Calculated properties

At the r2SCAN level, GaSc₂N₃ (space group I4/mmm, tetragonal) shows a minimum optical phonon frequency ω_min at the Γ point (imaginary modes negative) of -55.38 1/cm.